Calculated properties

We ran r2SCAN with HSE06 band edges on a fluorine monovacancy (VF) in LiTaF6 (lithium hexafluorotantalate) (R-3, rhombohedral) and found that its number of unpaired spins in charge state +1 is 0.00 and its number of unpaired spins in charge state 0 is 1.